HSE06 run on rhombohedral LaAlO3, nitrogen atom occupying an oxygen lattice site (NO), total magnetization (μB): 2 for q = +1, 1 for q = 0 (remark: one charge is never the lowest (negative U); the spin is unsure) finished: mass-weighted structural difference ΔQ = (Σ mi ΔR_i²)^½ between charge states +1 and 0 = 2.59 amu^½ Å, max. atomic displacement, +1/0 = 0.12 angstrom
HISS run on zinc-blende GaAs (F-43m), C on As's site next to a vacancy of As, net spin 0 μB at charge 0 and 1 μB at charge -1, in a metastable form at charge 0 (remark: one charge is never the lowest (negative U); this method missed its lab check) finished: (0/-1) CTL above the VBM = 1.36 eV, (0/-1) CTL below the CBM = 0.36 eV
HSE06//r2SCAN+rVV10 run on clean rutile GeO2(110) surface after O → 2 Br exchange at 2.8 O sites per nm², 1.07 nm² surface cell (remark: sensitive to the slab's thickness) finished: modification-induced vacuum level shift, measured against the potential deep inside the slab = -0.24 eV
r2SCAN+rVV10 run on p(2×1)-O/W(110) (0.5 ML, threefold hollow), surface O atom (bonded to 3 W, and to Hf of the adsorbate; 0.1 Å above the adsorbate-free surface's top heavy atom; one of 2 alike) beside reacted HfCl4 (split into Cl3Hf (on O and W) and Cl (on W)), areal coverage of 0.88 per square nanometer (remark: other products may be lower) finished: minimum O–W bond length = 2.03 angstrom, d_max(O–W) = 2.29 angstrom, r(O_surf–Hf_ads) = 2.12 angstrom
RPBE on r2SCAN+rVV10 geometries run on one Sc atom on free-standing graphene with a six-atom hole (one ring) whose 6 rim atoms each carry one F (remark: not checked against measurements; a trap on the path costs more to leave; leaving the opening costs more) finished: penetration barrier through the sheet from the landing site = 0.23 eV
rev-vdW-DF2 run on Al(N(CH3)2)3 on Al-terminated NiAl(100) finished: ΔZPE of adsorption = 0.03 eV, adsorption-induced work function shift Δφ for a surface area of 1.49 nm² per adsorbate = -0.54 eV, upper end of the adsorbate's harmonic vibrational spectrum = 2985 cm-1
rev-vdW-DF2 run on the reaction Al(CH3CH(CH2)CH3)3* → Al(CH3CH(CH2)CH3)2* + CH3CH(CH2)CH3* on Al-terminated RuAl(100) precovered with 1.9 (EtCp) per nm², 1.61 nm² cell (remark: this method missed its lab check on clean surfaces' barriers; counts from the reactant's rearranged layer; the top may be too high, as its layer is in a higher form than the reactant's; the search may have missed a lower arrangement of the layer; the clean surface was searched harder than the layer; it binds differently on the clean surface) finished: coverage-induced shift of the transition-state energy from its clean-surface value, both relative to the gas phase = 0.77 eV
rev-vdW-DF2 run on O penetration into Ir(111), weakest-bound O_ads of 9 per cell (15.5 atoms nm⁻²), starting in the first 2.15 Å below the surface and ending 2.15–4.3 Å below it, both at minimum-energy sites, coadsorbates staying on the surface (remark: not checked against measurements; metastable, as a structure with a displaced host atom lies lower; a lower route may have been missed; the saddle leads to a state with a displaced host atom; not the effective barrier, as the route passes a lower minimum that would trap the atom) finished: saddle-point energy relative to the initial site, ZPE not included = 3.21 eV